Calculations on In2Ga2Se3Te [Cm] with r²SCAN+rVV10 yield a volume of 28.4 Å³ per atom.
With PBEsol, we obtain for BaNiSn3 [I4mm] (+2% biaxial strain in the (001) plane) a volume of 25.4 Å³ per atom.
With PBEsol, we obtain for Cd2ZnS2Te [P3m1] a volume of 25.8 Å³ per atom.
With r2SCAN, we obtain for GaO [Immm] a volume of 13.4 Å³ per atom.